{"compound": "BaCa2SeO6", "space_group": "R-3", "system": "+2% biaxial strain in the (0001) plane", "method": "PBEsol", "remark": "without LO-TO splitting", "highest phonon wavenumber at q = 0 (without LO–TO splitting) [cm^-1]": 648}